DFT results

formula, space group, theory, a [Å], unit cell dimension c [Å], D_calc [g/cm3], nearest-neighbor distance averaged over all atoms [Å], minimum first-shell coordination distance d_min of La [Å], distance from lanthanum to the furthest atom in its first coordination sphere [Å]
Mg5LaY4, P4/mmm, PBE, 3.817, 19.33, 3.633, 3.303, 3.435, 3.995